Computed values

Si(111) with one H on each top Si atom, etch step H2O2(g) → H2O (near the surface, with no covalent bond to it) + O (on a further Si and a further H), with the surface's Si-H parted (the first reaction of H2O2 near the Si-H end group's bond of (*Si)3SiH), 1.15 nm² surface cell
functional: rev-vdW-DF2//r²SCAN+rVV10
remark: not checked against measurements
reactant adsorption energy before reaction (negative means binding): -0.17 eV
reaction energy ΔEr from the isolated reactants to the product: -4.28 eV

(101) face of alpha-cristobalite SiO₂ carrying 4.9 hydroxyls per square nanometre as single silanols, O atom (in C3H8ClOSi; bonded to H and Si; accepting an H bond from O, donating an H bond to O) of the adsorbed product of the step O-Si(nPr)Cl2* + H2O → O-Si(nPr)Cl(OH)* + HCl (earlier: Si(nPr)Cl3 binds at O-H and loses Cl as HCl), at a coverage of 0.61/nm²
functional: PBEsol ΔSCF on r²SCAN+rVV10 geometries
remark: its lab check passed, but had no case like this; the product may have lower forms
O 1s XPS binding energy referred to the vacuum level of the surface before adsorption and calibrated to a single measured peak: 538.23 eV
O 1s core-level shift with respect to the substrate line: 0.29 eV

am-Hf₂Si₂O₅N₂
functional: r²SCAN on r²SCAN+rVV10 cells
remark: a learned potential made the glass
calculated Eg (tail states included): 3.48 eV

clean (110) surface of tungsten, reaction Hf(NO3)4 → HfN4O12* (with its ring open) at a full inhibitor layer of bis(dimethylamino)dimethylsilane (bound by SiMe2(NMe2)2 → SiC4H12N* + C2H6N*; 1.3 per nm²), 1.48 nm² supercell
functional: rev-vdW-DF2//r²SCAN+rVV10
remark: not checked against measurements; a product has no bond to the surface, and might desorb; other bonds change too
ΔEr for forming the adsorbed products from the non-interacting reactants: -9.56 eV

hydroxylated (0001) surface of α-Al₂O₃ with a bridging OH density of 15.3 nm⁻², reaction O-H* + MoOCl4 → O-MoOCl3* + HCl (first ligand exchange), 1.37 nm² surface cell
functional: transition-state theory on r²SCAN+rVV10
remark: this method missed its lab check on barriers; a lower path may exist; the products lie above the transition state
log10 of the number of barrier crossings per second per free site from the gas at 1 Torr, 400 °C: 4.2
log10[k(100 °C)/s⁻¹], starting from an intermediate: 7.5
log10[k(200 °C)/s⁻¹], starting from an intermediate: 8.7
log10[k(300 °C)/s⁻¹], starting from an intermediate: 9.5
log10[k(400 °C)/s⁻¹], starting from an intermediate: 10.0

all-amorphous Al₂O₃-on-SiO₂ stack, O atom (bonded to 1 Si at 1.61 Å and 1 Al at 1.72 Å with an angle of 124°; 0.2 Å into the amorphous SiO2 from the interface) in a stack
functional: DFT-HSE06
remark: one small model of the interface
q_IAO(O) in the ground state: -0.93 e

the gas-phase reaction AlH2I → AlHI + H
functional: rev-vdW-DF2//PBE0-D3(BJ)
remark: not checked against measurements
ΔrH(298 K): 332.5 kJ mol⁻¹

amorphous Si₃N₄ surface with 4.3 NH₂ nm⁻² and 4.3 NH nm⁻², reaction [C5H7O2]* + MoCl5 → Cl* + [C5H7O2]MoCl4 at a full inhibitor layer of acetylacetone (enol) (bound by Hacac + NH2* → C5H7O2* + NH3; 3.4 per nm²), less one molecule per cell,, 1.16 nm² supercell
functional: r²SCAN+rVV10
remark: not checked against measurements; its edge-sharing tetrahedra may be unusually reactive; one patch of a glass that a learned potential made; the slab has a lower form
TS energy relative to separated reactants: 1.78 eV
energy barrier with respect to the adsorbed state: 3.29 eV
ΔEr for forming the adsorbed products from the non-interacting reactants: -0.25 eV
reaction energy from the separated reactants to the separated products: -0.76 eV